Computed values

formula & symmetry & case & method & remark & result \\
\hline
α-quartz SiO2 & - & Si self-interstitial, overall spin moment 1 μB when the defect charge is +3, 0 μB when it is +2 & r²SCAN & one charge is never the lowest (negative U); an unsure charge correction; such barriers missed their lab check, and real ones can be far lower & non-radiative electron-capture barrier by Marcus theory, starting from charge state +3 2.30 eV; ΔEb for hole capture, q = +2 (classical, from potential energy curves along the configuration coordinate) 0.14 eV; hole capture barrier from Marcus theory (initial charge state +2) 0.12 eV \\
clean a-InGaZnO4 slab & - & C atom (in C2H5; bonded to 2 H and C, and to In of the surface) of reacted InEt3 (split into C4H10In (on O) and C2H5 (on In)), adsorbate coverage of 0.86 per nm² & r2SCAN on r2SCAN+rVV10 geometries & one small patch, and a learned potential made the glass; other products may be lower & ground-state q_Bader(C) -0.35 e; atoms-in-molecules (AIM) charge on C with the core vacancy present and its charge counted -1.16 e; ΔN_Bader of the adsorbate (core-hole state minus ground state, overestimates charge transfer) 0.44 \\
H-terminated Si(001)-(2×1) & - & reaction H* + H* → H2(g) (recombinative desorption) at the two atoms of one dimer (Si-H and Ge-H), 2.36 nm² supercell & r2SCAN+rVV10 & other bonds change too; the surface rearranged as it relaxed & transition-state interatomic distance of the H–H bond made in the reaction 1.01 Å; TS bond length of the Si–H bond that is cleaved 1.65 Å; TS bond length of the Ge–H bond that is cleaved 2.11 Å; lower bound on ν_imag at the transition state 901 1/cm \\
the reaction cyclo[CCCH2CH2CHCHCH2CH]* → cyclo[CCCH2CH2CCHCH2CH]* + H* on Ru(0001) & - & - & harmonic transition-state theory on optB88-vdW//rev-vdW-DF2 & the same calculation in rev-vdW-DF2 missed its lab check on barriers & base-10 logarithm of the forward reaction rate constant in s⁻¹ at 200 °C 10.6; base-10 logarithm of the forward reaction rate constant in s⁻¹ at 300 °C 11.1; base-10 logarithm of the forward reaction rate constant in s⁻¹ at 400 °C 11.4; log10 of the backward rate constant in site⁻¹ s⁻¹ at 300 °C and unit coverages 8.9 \\
bare Cu(111) surface & - & butanethiol adsorbed, surface cell area 0.88 nm² & transition-state theory on optB88-vdW//r2SCAN+rVV10 & not checked against measurements & Arrhenius activation energy of molecular desorption at 250 °C 0.92 eV; log10 of the molecular desorption rate constant in s⁻¹ at 150 °C 6.3; log10 of the molecular desorption rate constant in s⁻¹ at 250 °C 8.4; log10 of the molecular desorption rate constant in s⁻¹ at 350 °C 9.9; log10 of the molecular desorption rate constant in s⁻¹ at 450 °C 10.8 \\
hydroxylated (-111) surface of monoclinic HfO2 with 2.3 terminal and 2.3 bridging OH groups per nm² & - & Si atom (in SiH3; bonded to 3 H, and to 2 O of the surface) of reacted SiH3Cl (split into SiH3 (on Hf and O) and Cl (on Hf)), adsorbate coverage of 0.76 per nm² & HSE06 ΔSCF on r2SCAN+rVV10 geometries & its lab check passed, but had no case like this; other products may be lower & Si 2p3/2 binding energy (referenced to the vacuum level of the adsorbate-free surface, calibrated to one measured line) 106.71 eV \\
bond scission of adsorbed CH3CH that gives CH2CH* and H* on molybdenum (111) & - & - & rev-vdW-DF2 & not checked against measurements & ΔE of reaction with adsorbates at infinite separation -0.43 eV \\
aqueous cleavage of the Si-N bond of Si(NH2)2(OH)-NHSiH3 (a cluster model of silicon nitride) by H2O2 (keeping its O-O bond) & - & associative attack at 1 molar etchant, with 3 more water molecules included explicitly & LC-ωPBE-D3(BJ)/SMD//B3LYP-D4 & this method missed its lab check & ΔG of the reactant complex vs. separated reactants (25 °C) 11.7 kJ mol⁻¹; G(TS1) − G(separated reactants) for Si–O formation at 25 °C 63.1 kJ mol⁻¹; G(first intermediate, adduct) − G(separated reactants) at 25 °C -2.8 kJ mol⁻¹; Gibbs free energy of the second intermediate (adduct) relative to the separated reactants at 25 °C 22.0 kJ mol⁻¹; ΔG(separated reactants → H-transfer TS3) at 25 °C 36.9 kJ mol⁻¹; Gibbs energy of the third reaction intermediate (adduct) minus the summed Gibbs energies of the individual reactants at 25 °C 23.0 kJ mol⁻¹ \\
c-Si & - & Ag on a lattice site, charge -2, spin 1/2, about C1 symmetry, nucleus: Si with 4 Si at 2.36 to 2.37 Å, 7.64 Å from the atom with the most spin & HSE06 & the isotropic part lacks core polarization & ²⁹Si principal hyperfine coupling constant (smallest in magnitude) -26.4 MHz; median-magnitude eigenvalue of A(²⁹Si) -27.2 MHz; largest-magnitude principal value of the ²⁹Si hyperfine tensor -37.1 MHz \\
the gas-phase reaction Se(NEtMe)2 + NH3 → Se(NH2)(NEtMe) + HNEtMe & - & - & ωB97M-V//PBE0-D3(BJ) & not checked against measurements & heat of reaction at 298 K (ΔH, negative if exothermic) 12.4 kJ mol⁻¹; Gibbs free energy change of the reaction at 298 K and 1 bar 3 kJ mol⁻¹; Gibbs free energy change of the reaction at 500 K and 1 bar -6 kJ mol⁻¹; Gibbs free energy change of the reaction at 700 K and 1 bar -14 kJ mol⁻¹ \\
wurtzite AlN & P63mc & Y on Al's site next to a vacancy of Al, net spin 1 μB at charge -2 and 0 μB at charge -3, in a metastable form at charge -3 & DD-r2SCAN & such values missed their lab check & photon energy of vertical emission on electron capture at charge -2, if radiative 2.19 eV; vertical optical transition energy for electron ionization at q = -3 4.46 eV; vertical transition energy for radiative hole capture, initial charge state -3 2.19 eV; vertical hole photoionization energy of the defect in charge state -2 4.46 eV \\